DFT results

[PBEsol] Fr4HfTe4 (1 1 0) surface in I-42m, t_film = 10.9 Å: E_vac − E_VBM = 4.01 eV
[r2SCAN] InGa4P2As3 (1 0 0) surface in I-4m2, t_film = 4.0 Å: E_vac − E_VBM = 5.46 eV
[vdW-DF-C09] Mg2TaN3 in C2/c, (110) surface, 9.9 Å film: E_vac − E_VBM = 4.24 eV
[EV93] Mg2Zn3SSe4 (11-20) surface in R3m, t_film = 8.0 Å: E_vac − E_VBM = 5.62 eV